Calculated properties

DD-PBE0 on HSE06 geometries run on wurtzite gallium mononitride, Ga on the N site, charge -1, spin 1/2, about Cs symmetry, nucleus: Ga with 3 N at 1.97 to 1.98 Å and 1 Ga at 2.20 Å, 2.2 Å from the atom with the most spin finished: quadrupole coupling eQVzz/h of ⁶⁹Ga = -27.2 MHz, net spin on the atom (in its Voronoi cell) = 0.013 electrons